* Sm3WO9B in P6_3, calculated at 600 K: r²SCAN median mean free path of heat-carrying phonons 14 nm, v_median of heat-carrying phonons 2.6 km s⁻¹, median relaxation time of heat-carrying phonons 4.7 ps